Simulation summary

With r2SCAN on r2SCAN+rVV10 geometries, we obtain for a surface O atom (bonded to 3 La, and to N of the adsorbate; 0.6 Å above the adsorbate-free surface's top heavy atom) beside reacted NF3 (split into NO (with O from the slab, on La and O) and 3 × F (on La)) on bare hexagonal La2O3(0001) (coverage 0.83 per nm²) (remark: other products may be lower) a ground-state q_Bader(O) of -0.83 e.
Calculations on a surface O atom (bonded to 2 Hf; accepting an H bond from O; 0.7 Å below the adsorbate-free surface's top heavy atom) beside reacted O3 (split into HO2 (with H from the slab, on Hf) and H2NO (with NH2 from the slab, with no bond to the surface)) on aminated monoclinic HfO₂(001) with 3.8 × 10¹⁴ cm⁻² bridging NH₂ and 3.8 × 10¹⁴ cm⁻² bridging OH (coverage 0.95 per nm²) with r2SCAN on r2SCAN+rVV10 geometries (remark: the surface is metastable, as it has a lower form; other products may be lower) yield a ground-state q_Bader(O) of -1.27 e and a Bader charge on core-ionised O, counting the hole's positive charge of -0.76 e.
Calculations on an O atom (bonded to P, and to Zr of the surface) of intact adsorbed BuPO3H2 on hydroxylated monoclinic ZrO2(-111), with 4.5 bridging OH per nm² (coverage 0.75 per nm²) with r2SCAN on r2SCAN+rVV10 geometries (remark: at best metastable, as a reacted form is lower) yield a ground-state q_Bader(O) of -1.50 e, a Bader charge on core-ionised O, counting the hole's positive charge of -0.86 e and a gain in QTAIM electron population of the adsorbate due to the core hole (exaggerates the charge transfer) of 0.16.
Calculations on a surface O atom (bonded to H and Si, and to Ga of the adsorbate; donating an H bond to O; 0.1 Å below the adsorbate-free surface's top heavy atom) beside intact adsorbed GaBr3 on OH-terminated α-cristobalite SiO₂(101) bearing 4.9 single Si–OH groups per square nanometer (coverage 0.61 per nm²) with r2SCAN on r2SCAN+rVV10 geometries yield a ground-state q_Bader(O) of -1.48 e and a Bader charge on core-ionised O, counting the hole's positive charge of -1.06 e.
With r2SCAN on r2SCAN+rVV10 geometries, we obtain for an O atom (bonded to C; one of 5 alike) of intact adsorbed W(CO)6 on amorphous Al₂O₃ with 7.2 F atoms/nm² (coverage 0.90 per nm²) (remark: one small patch, and a learned potential made the glass; the surface is metastable, as it has a lower form) a ground-state q_Bader(O) of -1.12 e, a Bader charge on core-ionised O, counting the hole's positive charge of -0.67 e, a gain in QTAIM electron population of the adsorbate due to the core hole (exaggerates the charge transfer) of 0.05 and a difference between the highest and lowest initial-state O 1s shifts of like atoms of 0.38 eV.